DFT results

Q: What does harmonic transition-state theory on RPBE//rev-vdW-DF2 give for N2H4(ad) → 2 NH2(ad) on Rh(111) (CH2CHCH2 precoverage: 2.0 nm⁻²) (1.01 nm² cell) (remark: any barrier to entering the layer is left out)?
A: The decadic logarithm of the reactive sticking coefficient at 300 °C in the absence of blocking by the layer is -4.3.

Q: What does harmonic transition-state theory on r2SCAN+rVV10//rev-vdW-DF2 give for the reaction NH3* → NH2* + H* on Ir(111) precovered with 1.9 (MeCp) per nm² (1.61 nm² cell) (remark: the same calculation in rev-vdW-DF2 missed its lab check on clean surfaces' barriers; any barrier to entering the layer is left out)?
A: The decadic logarithm of the reactive sticking coefficient at 300 °C in the absence of blocking by the layer is -3.3.

Task: estimate the harmonic transition-state theory on RPBE//rev-vdW-DF2 result for CH3OH* → CH2OH* + H* on Mo(110) precovered with 6.2 Br/nm² (1.12 nm² cell) (remark: any barrier to entering the layer is left out).
Answer: decadic logarithm of the reactive sticking coefficient at 300 °C in the absence of blocking by the layer -14.3

Q: What does harmonic transition-state theory on optB88-vdW//rev-vdW-DF2 give for the reaction N2H4* → 2 NH2* on Ru(0001) precovered with 1.3 (EtCp) per nm² (1.59 nm² cell) (remark: the same calculation in rev-vdW-DF2 missed its lab check on clean surfaces' barriers; any barrier to entering the layer is left out)?
A: The decadic logarithm of the reactive sticking coefficient at 300 °C in the absence of blocking by the layer is 0.0.

Task: estimate the harmonic transition-state theory on rev-vdW-DF2 result for the reaction Cu(acac)2* → Cu(CH3C(O)CHC(CH2)O)(acac)* + H* on Al-terminated θ-CuAl2(001) precovered with 2.7 C2H5 per nm² (1.83 nm² cell, acac: acetylacetonate) (remark: this method missed its lab check on clean surfaces' barriers; the surface itself rearranges; may be too fast, as any rise to the separated fragments isn't counted).
Answer: decadic logarithm of the reactive sticking coefficient at 300 °C in the absence of blocking by the layer 0.0